First-principles data

Compound; Space group; Case; Method; Remark; E_form [eV atom⁻¹]; experiment
Mo-Rh-Cu compound Mo2RhCu5; Amm2; -; r2SCAN+SOC; doubtful: it includes the strain energy of another functional's geometry; 0.26; -
barium gold arsenide Ba2AuAs; Fm-3m; -; HSE06 hybrid DFT; -; -1.05; -
Ti6NiPt; F4132; 2 + 2 superlattice; PET-OMat-S (machine-learned potential); -; -0.42; -
thallium rubidium lithium selenide TlRbLi2Se2; P4mm; -; r2SCAN meta-GGA; doubtful: it includes the strain energy of another functional's geometry; -1.15; -
scandium silver cadmium phosphide ScAgCdP2; P3m1; -; DFT (PBEsol); -; -0.54; -
Mg-Pd-Al compound Mg2PdAl; P63/mmc; -; r2SCAN meta-GGA; -; -0.51; -
Ir-Co-Ni compound Ir4Co3Ni3; Pmmn; (2,2) superlattice; PET-OMat-S (machine-learned potential); -; 0.05; -
niobium disulfide; R-3m; -; rev-vdW-DF2; -; -1.18; NbS2 (phase not stated): formation enthalpy -356 kJ/mol (298.15 K)